Within HSE06-D3(BJ)//r2SCAN+rVV10, the reaction O-H* + Y(MeCp)3 → O-Y(MeCp)2* + MeCpH (Y(MeCp)3 = tris(methylcyclopentadienyl)yttrium) at a full inhibitor layer of aniline (bound by aniline + OH* → C6H6N* + H2O; 4.2 per nm²), less one molecule per cell, on amorphous HfO2 with 6.7×10¹⁴ OH/cm² (A = 1.19 nm² per cell) (remark: not checked against measurements; a surface atom is drawn up, over an unknown barrier; an unconfirmed saddle; one patch of a glass that a learned potential made) is found to have a saddle-point energy relative to the isolated reactants of 1.62 eV, an E_a from the adsorbed state of 2.64 eV and a ΔE_TS = E_TS(with inhibitor) − E_TS(without inhibitor), best site on each surface of 2.66 eV. An inhibitor layer of imidazole (bound by imidazole → C3H3N2* + ½ H2) on bare Ru(0001) (1.57 nm² cell) was studied in optB88-vdW//r2SCAN+rVV10 (remark: r2SCAN+rVV10 missed its lab check on layers' densities and losses; this form may be reached only by further steps), where its reaction energy per added molecule from 0 to 0.6 per nm² equals -1.35 eV. The reaction [C6H5N]H* + Ta(NMe2)5 → [C6H5N]Ta(NMe2)4* + HNMe2 (Ta(NMe2)5 = pentakis(dimethylamido)tantalum) at a full inhibitor layer of aniline (bound by aniline → C6H6N* + ½ H2; 2.7 per nm²) on bare W(110) (1.48 nm² cell) was studied in r2SCAN+rVV10 (remark: not checked against measurements), where its saddle-point energy relative to the isolated reactants equals 0.93 eV, its E_a from the adsorbed state equals 1.96 eV, its reaction energy to the adsorbed products, relative to the separated reactants equals 0.34 eV and its reaction energy to the fully separated products, referenced to the separated reactants equals 0.62 eV. Within r2SCAN+rVV10, the reaction Si(OH)(OtBu)3 → C12H27O4Si* + H* (by O-H scission; Si(OH)(OtBu)3 = tris(tert-butoxy)(hydroxy)silane) on clean Cu(111) (A = 1.48 nm² per cell) is found to have a partial charge of the reacting Cu atom at the transition state from Bader analysis of 0.13 e, a partial charge of the reacting O atom at the transition state from Bader analysis of -1.39 e and a partial charge of the reacting H atom at the transition state from Bader analysis of 0.14 e.